DFT results

WTiSiGe<sub>3</sub>(1 0 0) surface (C2, #5), 8.4 Å film | HSE | WF 4.58 eV
WCr4 (I4/m), (110) surface, 4.6 Å film | HSE | WF 3.95 eV
Pt<sub>6</sub>Ni<sub>5</sub>Si(0 1 0) surface (Cmmm, #65), 17.3 Å film | r²SCAN | WF 5.17 eV
NiAu<sub>5</sub>(1 0 0) surface (C2/m, #12), 17.5 Å film | HSEsol | WF 5.14 eV
CoSn<sub>2</sub>(1 0 0) surface (I4/mcm, #140), 9.4 Å film | GGA-PBEsol | WF 4.31 eV
Ag<sub>4</sub>CuIn(1 1 0) surface (P4/mmm, #123), 6.3 Å film | optPBE-vdW | WF 4.47 eV
NbMo<sub>3</sub>S<sub>4</sub>Se<sub>4</sub> (Cm, #8), 2D sheet, 2 layers | BEEF-vdW | WF 5.88 eV
SrCaAg(0 1 0) surface (C2/m, #12), 8.7 Å film | HSE | WF 2.75 eV
Ag4Al5 (P-1), (010) surface, 8.5 Å film | GGA-PBEsol | WF 4.22 eV
TiPtAuCu(1 0 0) surface (I-4m2, #119), 5.8 Å film | HSE | WF 4.83 eV
Si<sub>4</sub>C(1 0 1) surface (I4<sub>1</sub>/amd, #141), 10.4 Å film | LDA | WF 5.19 eV
WMo<sub>2</sub>Cr(1 1 0) surface (P4mm, #99), 8.7 Å film | LDA | WF 4.93 eV
ScRu<sub>2</sub>Bi(1 1 0) surface (Fm-3m, #225), 9.1 Å film | rev-vdW-DF2 | WF 4.25 eV
MoNiB2, (001) film, about 13 Å thick (on the ordered crystal's own axes), with Co for the outermost Ni | vdW-DF (remark: doubtful) | WF 4.13 eV
Au3Ga2Al, (001) film, about 10 Å thick ({001} on the underlying tetragonal axes), with Pt for the outermost Au | GGA-PBEsol | WF 4.70 eV
AgCu<sub>9</sub>(1 0 1) surface (P4/mmm, #123), 10.2 Å film | HSE | WF 4.26 eV